At the ωB97M-V/C-PCM//B3LYP-D4 with no outer waters level, the complexation equilibrium [Mg(H₂O)₆]²⁺(aq) + C₆H₅O₇³⁻(aq) ⇌ [Mg(C₆H₅O₇)(H₂O)₃]⁻(aq) + 3 H₂O (ligand, in any protonation state: citrate) (remark: the same calculation in ωB97M-V/SMD missed its lab check) shows a log10 of the complex formation constant at 25 °C of 25.7.
At the PBE0-D3(BJ)/SMD//B3LYP-D4 with no outer waters level, the aqueous-phase complex formation equilibrium [Ga(H₂O)₆]³⁺ + C₆H₅O⁻ ⇄ [Ga(C₆H₅O)(H₂O)₅]²⁺ + H₂O (ligand, in any protonation state: phenolate) (remark: the same calculation in ωB97M-V/SMD missed its lab check; the method's mean absolute error on like measurements is 8.8 log units) shows a log10 of the complex formation constant at 25 °C of 16.6.
According to r2SCAN-D4/SMD//B3LYP-D4 with no outer waters, the aqueous equilibrium [Al(H2O)6]³⁺ + C2H4NO2⁻ ⇌ [Al(C2H5NO2)(OH)(H2O)4]²⁺ + H2O (ligand, in any protonation state: glycinate) (remark: the same calculation in ωB97M-V/SMD missed its lab check; the method's mean absolute error on like measurements is 8.8 log units) has a log10 of the complex formation constant at 25 °C of 20.2.
At the PBE0-D3(BJ)/SMD//B3LYP-D4 with 12 explicit outer waters level, the reaction of [Mn(H₂O)₆]²⁺ with NH₃ in water to give [Mn(NH₃)(H₂O)₅]²⁺ and H₂O (remark: the same calculation in ωB97M-V/SMD missed its lab check; the method's mean absolute error on like measurements is 2.2 log units) shows a log10 of the complex formation constant at 25 °C of 3.6.
According to ωB97M-V/SMD//B3LYP-D4 with 12 explicit outer waters plus a DLPNO-CCSD(T) correction found without them, the conversion of aqueous [Sn(NH₃)₂(H₂O)₂]²⁺ to [Sn(NH₃)₃(H₂O)₂]²⁺ by uptake of one NH₃ (remark: the same calculation in ωB97M-V/SMD missed its lab check; the method's mean absolute error on like measurements is 2.3 log units) has a log10 of the complex formation constant at 25 °C of 1.9.
At the PBE0-D3(BJ)/SMD//B3LYP-D4 with no outer waters level, the complexation equilibrium [Pb(H₂O)₆]²⁺(aq) + C₆H₅O₇³⁻(aq) ⇌ [Pb(C₆H₅O₇)(H₂O)₂]⁻(aq) + 4 H₂O (ligand, in any protonation state: citrate) (remark: the same calculation in ωB97M-V/SMD missed its lab check; the method's mean absolute error on like measurements is 8.8 log units) shows a log10 of the complex formation constant at 25 °C of 21.2.
According to PBE0-D3(BJ)/SMD//B3LYP-D4 with no outer waters, the aqueous-phase complex formation equilibrium [Y(H₂O)₈]³⁺ + H₂PO₄⁻ ⇄ [Y(H₂PO₄)(H₂O)₇]²⁺ + H₂O (ligand, in any protonation state: phosphate) (remark: the same calculation in ωB97M-V/SMD missed its lab check; the method's mean absolute error on like measurements is 8.8 log units) has a log10 of the complex formation constant at 25 °C of 6.2.
According to ωB97M-V/C-PCM//B3LYP-D4 with no outer waters, the aqueous equilibrium [Ni(H2O)6]²⁺ + C6H8N3O2⁻ ⇌ [Ni(C6H8N3O2)(H2O)3]⁺ + 3 H2O (ligand, in any protonation state: L-histidinate) (remark: the same calculation in ωB97M-V/SMD missed its lab check) has a log10 of the complex formation constant at 25 °C of 27.0.
According to ωB97M-V/SMD//B3LYP-D4 with no outer waters, [Ce(H₂O)₈]³⁺ + NH₂OH ⇌ [Ce(NH₂OH)(H₂O)₇]³⁺ + H₂O in water (ligand, in any protonation state: hydroxylamine) (remark: this method missed its lab check; the method's mean absolute error on like measurements is 8.1 log units) has a log10 of the complex formation constant at 25 °C of -0.2 and a ΔG°_rxn(25 °C) of 0.9 kJ/mol.
At the r2SCAN-D4/SMD//B3LYP-D4 with 12 explicit outer waters level, the ligand substitution [Al(H₂O)₆]³⁺ + C₂H₄NO₂⁻ → [Al(C₂H₄NO₂)(H₂O)₄]²⁺ + 2 H₂O in water (ligand, in any protonation state: acetohydroxamate) (remark: the same calculation in ωB97M-V/SMD missed its lab check; the method's mean absolute error on like measurements is 1.9 log units) shows a log10 of the complex formation constant at 25 °C of 8.8.
According to r2SCAN-D4/SMD//B3LYP-D4 with 12 explicit outer waters, the aqueous-phase ligand exchange [Cu(H₂O)₆]²⁺ + C₆H₅O⁻ → [Cu(C₆H₅O)(H₂O)₅]⁺ + H₂O (ligand, in any protonation state: phenolate) (remark: the same calculation in ωB97M-V/SMD missed its lab check; the method's mean absolute error on like measurements is 1.9 log units) has a log10 of the complex formation constant at 25 °C of 4.8.
At the PBE0-D3(BJ)/SMD//B3LYP-D4 with 12 explicit outer waters level, the aqueous equilibrium [In(H2O)6]³⁺ + C2H4O7P2⁴⁻ ⇌ [In(C2H5O7P2)(OH)(H2O)3]⁻ + 2 H2O (ligand, in any protonation state: 1-hydroxyethane-1,1-diphosphonate) (remark: the same calculation in ωB97M-V/SMD missed its lab check; the method's mean absolute error on like measurements is 2.2 log units) shows a log10 of the complex formation constant at 25 °C of 21.4.
At the ωB97M-V/C-PCM//B3LYP-D4 with no outer waters level, the binding of C₂H₂N₃⁻ to [Cu(C₂H₃N₃)(OH)] in water to give [Cu(C₂H₂N₃)₂]⁻ and H₂O (ligand, in any protonation state: 1,2,4-triazole) (remark: the same calculation in ωB97M-V/SMD missed its lab check) shows a log10 of the complex formation constant at 25 °C of 12.0.
At the PBE0-D3(BJ)/SMD//B3LYP-D4 with 12 explicit outer waters level, the reaction [Ru(H₂O)₆]³⁺ + C₁₀H₈N₂ ⇌ [Ru(C₁₀H₈N₂)(H₂O)₄]³⁺ + 2 H₂O in aqueous solution (ligand, in any protonation state: 2,2′-bipyridine) (remark: the same calculation in ωB97M-V/SMD missed its lab check; the method's mean absolute error on like measurements is 2.2 log units) shows a log10 of the complex formation constant at 25 °C of 20.6.
According to LC-ωPBE-D3(BJ)/SMD//B3LYP-D4 with no outer waters, the aqueous equilibrium [SnF(H2O)3]⁺ + F⁻ ⇌ [SnF2(H2O)] + 2 H2O (remark: the same calculation in ωB97M-V/SMD missed its lab check; the method's mean absolute error on like measurements is 8.8 log units) has a log10 of the complex formation constant at 25 °C of 19.9.
According to PBE0-D3(BJ)/SMD//B3LYP-D4 with no outer waters, the aqueous-phase ligand exchange [Ni(H₂O)₆]²⁺ + C₂H₃O₂⁻ → [Ni(C₂H₃O₂)(H₂O)₅]⁺ + H₂O (ligand, in any protonation state: acetate) (remark: the same calculation in ωB97M-V/SMD missed its lab check; the method's mean absolute error on like measurements is 8.8 log units) has a log10 of the complex formation constant at 25 °C of 8.0.
At the ωB97M-V/SMD//B3LYP-D4 with no outer waters level, the aqueous equilibrium [Sn(H2O)5]²⁺ + C6H5O7³⁻ ⇌ [Sn(C6H5O7)(H2O)]⁻ + 4 H2O (ligand, in any protonation state: citrate) (remark: this method missed its lab check; the method's mean absolute error on like measurements is 8.1 log units) shows a log10 of the complex formation constant at 25 °C of 29.5 and a ΔG°_rxn(25 °C) of -168.3 kJ/mol.
At the ωB97M-V/SMD//B3LYP-D4 with 12 explicit outer waters level, the aqueous equilibrium [Ca(H2O)8]²⁺ + SO4²⁻ ⇌ [Ca(SO4)(H2O)5] + 3 H2O (ligand, in any protonation state: sulfate) (remark: this method missed its lab check; the method's mean absolute error on like measurements is 1.8 log units) shows a log10 of the complex formation constant at 25 °C of 2.1 and a ΔG°_rxn(25 °C) of -11.8 kJ/mol.
According to ωB97M-V/SMD//B3LYP-D4 with no outer waters, the aqueous equilibrium [GaCl3(H2O)] + Cl⁻ ⇌ [GaCl4]⁻ + H2O (remark: this method missed its lab check; the method's mean absolute error on like measurements is 8.1 log units) has a log10 of the complex formation constant at 25 °C of 12.4 and a ΔG°_rxn(25 °C) of -70.8 kJ/mol.
According to r2SCAN-D4/SMD//B3LYP-D4 with no outer waters, the aqueous equilibrium [Bi(H2O)8]³⁺ + H3SiO4⁻ ⇌ [Bi(H3SiO4)(H2O)7]²⁺ + H2O (ligand, in any protonation state: silicate) (remark: the same calculation in ωB97M-V/SMD missed its lab check; the method's mean absolute error on like measurements is 8.8 log units) has a log10 of the complex formation constant at 25 °C of 16.6.
According to ωB97M-V/C-PCM//B3LYP-D4 with no outer waters, the aqueous equilibrium [Ce(H2O)9]⁴⁺ + NH3 ⇌ [Ce(NH3)(H2O)8]⁴⁺ + H2O (remark: the same calculation in ωB97M-V/SMD missed its lab check) has a log10 of the complex formation constant at 25 °C of 7.0.
According to PBE0-D3(BJ)/SMD//B3LYP-D4 with 12 explicit outer waters, the aqueous-phase complex formation equilibrium [Ga(H₂O)₆]³⁺ + C₂H₂N₃⁻ ⇄ [Ga(C₂H₃N₃)(OH)(H₂O)₄]²⁺ + H₂O (ligand, in any protonation state: 1,2,3-triazole) (remark: the same calculation in ωB97M-V/SMD missed its lab check; the method's mean absolute error on like measurements is 2.2 log units) has a log10 of the complex formation constant at 25 °C of 7.2.
According to DLPNO-CCSD(T)/CBS//B3LYP-D4 plus ωB97M-V/SMD solvation with no outer waters, the aqueous equilibrium [SnCl(H2O)5]³⁺ + Cl⁻ ⇌ [SnCl2(H2O)4]²⁺ + H2O (remark: the same calculation in ωB97M-V/SMD missed its lab check; the method's mean absolute error on like measurements is 9.5 log units) has a log10 of the complex formation constant at 25 °C of 20.2.
According to LC-ωPBE-D3(BJ)/SMD//B3LYP-D4 with no outer waters, the ligand substitution [Ni(H₂O)₆]²⁺ + C₁₀H₈N₂ ⇄ [Ni(C₁₀H₈N₂)(H₂O)₄]²⁺ + 2 H₂O in aqueous medium (ligand, in any protonation state: 2,2′-bipyridine) (remark: the same calculation in ωB97M-V/SMD missed its lab check; the method's mean absolute error on like measurements is 8.8 log units) has a log10 of the complex formation constant at 25 °C of 15.5.